Computed values

| Formula | Space group | Case | Method | Remark | Result |
|---|---|---|---|---|---|
| Pt3PdSi4 | Pm | neutral silicon monovacancy (V_{Si}) (site 2 of 4), 32-atom cell | DFT-PBEsol | - | density of electronic states g(E) within roughly 0.4 eV on either side of the Fermi level 0.229 states/eV per atom |
| Hf3WAl2C2 | P3m1 | neutral tungsten self-interstitial (W_{i}), 32-atom cell | DFT (LDA) | - | density of electronic states g(E) within roughly 0.4 eV on either side of the Fermi level 0.424 states/eV per atom |
| PdSe2 | Pa-3 | - | rSCAN | - | density of electronic states g(E) within roughly 0.4 eV on either side of the Fermi level 0.548 states/eV per atom |
| Cu6GaSn | P-6m2 | neutral antisite gallium on the copper sublattice (Ga_{Cu}) (site 1 of 2), 24-atom cell | vdW-DF-cx | - | density of electronic states g(E) within roughly 0.4 eV on either side of the Fermi level 0.263 states/eV per atom |
| Pt2CuAl | P4/mmm | substitutional germanium on the aluminum site (Ge_{Al}), 1 in 8 | BLYP | - | density of electronic states g(E) within roughly 0.4 eV on either side of the Fermi level 0.204 states/eV per atom |
| ZrSeTe | P3m1 | neutral antisite selenium on the zirconium sublattice (Se_{Zr}), 27-atom cell | vdW-DF | - | density of electronic states g(E) within roughly 0.4 eV on either side of the Fermi level 0.203 states/eV per atom |
| Al6SiGe | P-6m2 | - | DFT-r2SCAN | - | density of electronic states g(E) within roughly 0.4 eV on either side of the Fermi level 0.417 states/eV per atom |
| PdNiSi | P31m | - | DFT-r2SCAN | - | density of electronic states g(E) within roughly 0.4 eV on either side of the Fermi level 0.265 states/eV per atom |
| Ga4Al2N5P | P3m1 | O substituting for N (site 5 of 5), 5% O | rev-vdW-DF2 | - | density of electronic states g(E) within roughly 0.4 eV on either side of the Fermi level 0.083 states/eV per atom |
| VZrCN | P3m1 | substitutional phosphorus on the nitrogen site (P_{N}), 11.1% P | DFT-PBEsol | - | density of electronic states g(E) within roughly 0.4 eV on either side of the Fermi level 0.650 states/eV per atom; total spin moment ms of the cell 0.001 μ_B; maximum local spin moment 0.000 μ_B |
| ZrTaSe2Te2 | P2/m | neutral antisite zirconium on the selenium sublattice (Zr_{Se}), 24-atom cell | DFT-PBEsol | - | density of electronic states g(E) within roughly 0.4 eV on either side of the Fermi level 0.531 states/eV per atom |
| Si2CGe | P3m1 | B substituting for C (site 2 of 2), 1 in 8 | DFT-r2SCAN | - | density of electronic states g(E) within roughly 0.4 eV on either side of the Fermi level 0.088 states/eV per atom |
| Ta2WTiSi4 | Pmm2 | neutral antisite tantalum on the titanium sublattice (Ta_{Ti}), 32-atom cell | DFT (LDA) | - | density of electronic states g(E) within roughly 0.4 eV on either side of the Fermi level 0.469 states/eV per atom |
| TiMoSe4 | P-6m2 | substitutional indium on the molybdenum site (In_{Mo}), 1 in 4 | DFT (LDA) | - | density of electronic states g(E) within roughly 0.4 eV on either side of the Fermi level 0.609 states/eV per atom |
| Hf3WSi8 | Amm2 | substitutional tantalum on the hafnium site (Ta_{Hf}) (site 2 of 2), 1 in 12 | PW91 | doubtful: the cells may differ in a second way, such as a distortion that only some of them made, so their differences needn't come from the stated change | density of electronic states g(E) within roughly 0.4 eV on either side of the Fermi level 0.376 states/eV per atom |
| Sn4S5Te2Se | Cm | substitutional iodine on the tellurium site (I_{Te}), 25% I | PBE+D3(BJ) | - | density of electronic states g(E) within roughly 0.4 eV on either side of the Fermi level 0.175 states/eV per atom |